We ran PBEsol on Be2NaP3Zn2 in R3m, No. 160 (R3m chemical order, 67% hetero-pairs) and found that its E_onset (α = 10 μm⁻¹) is 1.895 eV, its R(589 nm) is 36.18 %, its n at 589 nm is 3.881, its k at 589 nm is 0.707, its n at 193 nm is 1.094 and its k at 193 nm is 2.636.